First-principles data

When the (100) surface of K5AuCl4 (C2/m) (12.9 Å film) is calculated with DFT-HSE06, the calculated electronic band gap is 2.99 eV.
When Al<sub>3</sub>In<sub>5</sub>O<sub>12</sub> (Imm2) is calculated with SevenNet-0 (machine-learned potential), the Debye characteristic temperature from elastic data is 387.3 K.